Simulation summary

At the AM05 level, Ta₄MoPd in P4/mmm, tetragonal shows a computed electronic band gap of 0.00 eV.

According to HSE06+D3(BJ), GaAlSeS in P3m1 (-2% biaxial strain in the (0001) plane) has a computed electronic band gap of 2.15 eV.

According to PBEsol+D3(BJ), BeZnGe₂As₄ in I4̄, tetragonal (+6.75% [100]/[001] shear strain) (remark: doubtful: the gap is so narrow that the bands may be crossed or inverted) has a computed electronic band gap of 0.14 eV.

At the SG4 level, Ga₂AlP₂As in P3̄m1, trigonal (constrained to the In₂AlP₂As lattice) shows a computed electronic band gap of 0.00 eV.